We ran DD-RSH-CAM on a zirconium dopant on an aluminum site in MgAl2O4 spinel and found that its Zr–O nearest-neighbour bond length for charge +1 is 2.05 Å, its off-centre displacement of the Zr atom at charge +1 is 0.00 Å, its Zr–O nearest-neighbour bond length for charge 0 is 2.08 Å, its off-centre displacement of the Zr atom at charge 0 is 0.00 Å, its Zr–O nearest-neighbour bond length for charge -1 is 2.17 Å and its off-centre displacement of the Zr atom at charge -1 is 0.07 Å.